First-principles data

| Formula | Symmetry | Theory | Result |
|---|---|---|---|
| LiCrV(P2O7)2 | P1, triclinic | r2SCAN+U | site-projected magnetic moment of Cr 2.42 μ_B; site-projected magnetic moment of V 0.82 μ_B |
| CaMn6Ge6 (calcium manganese germanide) | P6/mmm, hexagonal | r2SCAN | site-projected magnetic moment of Ca -0.11 μ_B; site-projected magnetic moment of Mn 2.52 μ_B |
| Mn2NiGe | F-43m | r2SCAN | site-projected magnetic moment of Ni 0.18 μ_B; site-projected magnetic moment of Ge 0.04 μ_B |
| NaAg2EuF8 (sodium silver europium fluoride) | I422, tetragonal | r2SCAN | site-projected magnetic moment of Ag 0.57 μ_B; site-projected magnetic moment of Eu 5.96 μ_B; site-projected magnetic moment of F 0.09 μ_B |